Computed values

The reaction O-H* + CoCp2 → O-Co(C5H5)* + CpH (CoCp2 = bis(cyclopentadienyl)cobalt) at a full inhibitor layer of bis(dimethylamino)dimethylsilane (bound by SiMe2(NMe2)2 + H* → SiC4H12N* + C2H7N; 0.7 per nm²) on amorphous SiO2 with a methylated surface, used as a model of SiOCH, having 2.8 Si-CH3 and 1.4 OH per square nanometer (1.45 nm² cell, gas at 10 Pa) was studied in transition-state theory on HSE06-D3(BJ)//r²SCAN+rVV10 (remark: not checked against measurements; from a constrained structure, not a true saddle; one patch of a glass that a learned potential made; the slab may have a lower form; with estimated vibrations), where its Arrhenius activation energy of the reaction from the adsorbed state (250 °C) equals 1.77 eV, its log10 of the rate constant of the reaction from the adsorbed state in s⁻¹ (250 °C) equals -5.0, its log10 of the reverse rate constant in s⁻¹ (250 °C) equals 7.1 and its log10 of the reaction probability per collision (250 °C) equals -15.7. The reaction O-H* + HfI4 → O-HfI3* + HI at a full inhibitor layer of acetylacetone (enol) (bound by Hacac + OH* → C5H7O2* + H2O; 3.3 per nm²), less one molecule per cell, on amorphous HfO2 with 6.7 OH per nm² (1.19 nm² cell, gas at 10 Pa) was studied in transition-state theory on rev-vdW-DF2//r²SCAN+rVV10 (remark: not checked against measurements; an unconfirmed saddle; one patch of a glass that a learned potential made; with estimated vibrations), where its Arrhenius activation energy of the reaction from the adsorbed state (250 °C) equals 1.12 eV, its log10 of the rate constant of the reaction from the adsorbed state in s⁻¹ (250 °C) equals 2.3, its log10 of the reverse rate constant in s⁻¹ (250 °C) equals -1.5 and its log10 of the reaction probability per collision (250 °C) equals -6.9. The reaction N-H* + TaCl5 → N-TaCl4* + HCl on amorphous Si3N4 film surface with NH2 and NH site densities of 4.3 and 4.3 nm⁻², respectively (1.16 nm² cell, gas at 10 Pa) was studied in transition-state theory on HSE06-D3(BJ)//r²SCAN+rVV10 (remark: r2SCAN+rVV10 missed its lab check on sticking probabilities; includes a surface proton's move; its edge-sharing tetrahedra may be unusually reactive; one patch of a glass that a learned potential made; the slab has a lower form), where its Arrhenius activation energy of the reaction from the adsorbed state (250 °C) equals 0.98 eV and its log10 of the rate constant of the reaction from the adsorbed state in s⁻¹ (250 °C) equals 3.4. The reaction [C2H3O2]* + Ru(cymene)(chd) → [C2H3O2]Ru(cymene)* + chd (Ru(cymene)(chd) = (1,3-cyclohexadiene)(p-cymene)ruthenium) at a full inhibitor layer of acetic acid (bound by AcOH → C2H3O2* + ½ H2; 7.6 per nm²) on bare Ru(0001) slab (1.57 nm² cell, gas at 10 Pa) was studied in transition-state theory on r²SCAN+rVV10 (remark: not checked against measurements; from a constrained structure, not a true saddle; the constraint may raise the top; with estimated vibrations), where its Arrhenius activation energy of the reaction from the adsorbed state (250 °C) equals 2.96 eV, its log10 of the prefactor of the reaction from the adsorbed state in s⁻¹ (250 °C) equals 12.3, its log10 of the rate constant of the reaction from the adsorbed state in s⁻¹ (250 °C) equals -16.2 and its log10 of the reaction probability per collision (250 °C) equals -32.6. The reaction Ru(EtCp)2 → C14H17Ru* + H* (by C-H scission; Ru(EtCp)2 = bis(ethylcyclopentadienyl)ruthenium) at a full inhibitor layer of butanethiol (bound by BuSH → C4H9* + S* + ½ H2; 2.7 per nm²) on bare W(110) slab (1.48 nm² cell, gas at 10 Pa) was studied in transition-state theory on rev-vdW-DF2//r²SCAN+rVV10 (remark: not checked against measurements; an unconfirmed saddle; the inhibitors move aside, over an unknown barrier; with estimated vibrations), where its Arrhenius activation energy of the reaction from the adsorbed state (250 °C) equals 1.23 eV, its log10 of the rate constant of the reaction from the adsorbed state in s⁻¹ (250 °C) equals 0.7, its log10 of the reverse rate constant in s⁻¹ (250 °C) equals 5.6 and its log10 of the reaction probability per collision (250 °C) equals -10.7.